First-principles data

HSE06 gives a Si dangling bond (backed by three Si, a centre of the Pb family) near the interface of interface model 2 of SiO₂ on Si(001) (1.1 angstroms inside the silicon from interface 1) (remark: one site in one model; this method failed its lab check) a (0/-1) charge transition level above the Si VBM of 0.99 eV, a separation of the Si conduction-band bottom from the 0/-1 charge-state transition level, E_CBM − ε of 0.14 eV, a thermodynamic charge-state transition energy (0/-1) measured from the valence band top of amorphous SiO₂ of 4.75 eV and a separation between the amorphous SiO₂ conduction-band edge and the 0/-1 trap level, E_C − E_t of 2.72 eV.